DFT results

When a C atom (in CO; bonded to O, and to Ru of the surface) of reacted Cr(CO)6 (split into C5CrO5 (on Ru) and CO (on Ru)) on O-precovered Ru(0001) (0.25 ML, hcp sites, 2×2) (coverage 0.99 per nm²) is calculated with RPBE ΔSCF on r2SCAN+rVV10 geometries (remark: not checked against measurements; other products may be lower), the core-level C 1s binding-energy shift (relative to C bonded to O and Cr in gaseous Cr(CO)6, after adding the adsorbate-free surface's work function) is -2.74 eV. When a C atom (in a molecule with no bond to the surface; bonded to 2 H and 2 C) of intact adsorbed (2,4-dimethylpentadienyl)(ethylcyclopentadienyl)ruthenium on a-SiO₂ (4.1 OH/nm²) (coverage 0.69 per nm²) is calculated with PBEsol ΔSCF on r2SCAN+rVV10 geometries (remark: not checked against measurements; one small patch, and a learned potential made the glass; the surface is metastable, as it has a lower form), the core-level C 1s binding-energy shift (relative to C bonded to 2 H and 2 C in gaseous Ru(EtCp)(dmpd)) is -0.38 eV. When a C atom (bonded to H, 2 C and Co, and to Mo of the surface) of intact adsorbed CoCp2 on Mo(110) (clean surface) (coverage 0.89 per nm²) is calculated with RPBE ΔSCF on r2SCAN+rVV10 geometries (remark: not checked against measurements; partly dissociated, with a bond stretched by over 18%), the core-level C 1s binding-energy shift (relative to C bonded to 4 H in gaseous CH4, after adding the adsorbate-free surface's work function) is -1.88 eV. When a C atom (in C3H9Si; bonded to 3 H and Si; one of 3 alike) of the adsorbed product of the step O-H* + SiMe3(NMe2) → O-SiMe3* + HNMe2 on hydroxylated α-Al₂O₃(1-102) (4.1 terminal OH/nm², 4.1 bridging OH/nm²) (coverage 0.82 per nm²) is calculated with HSE06 ΔSCF on r2SCAN+rVV10 geometries (remark: not checked against measurements; the product may have lower forms), the core-level C 1s binding-energy shift (relative to C bonded to 3 H and Si in gaseous SiMe3(NMe2)) is -0.98 eV. We ran HSE06 ΔSCF on r2SCAN+rVV10 geometries on a C atom (in C2H3O2; bonded to 2 O and C) of reacted acetic acid (split into C2H3O2 (on Hf) and H (on O)) on clean (-111) face of HfO₂ in the monoclinic phase (coverage 0.76 per nm²) (remark: not checked against measurements; other products may be lower; less sure, as electrons probably drifted into a level that the hole pulls down) and found that its core-level C 1s binding-energy shift (relative to C bonded to 2 O and C in gaseous AcOH) is -1.17 eV. When the C–N complex (Cᵢ–Nᵢ) in diamond cubic Si (No. 227) (charge -1, atom: C with 3 Si at 1.77 to 1.80 Å, part of the defect) is calculated with PBEsol ΔSCF on r2SCAN geometries (remark: such values missed their lab check; one k-point can split like atoms by about 0.3 eV), the core-level C 1s binding-energy shift (relative to C on Si's site at charge 0) is -3.01 eV.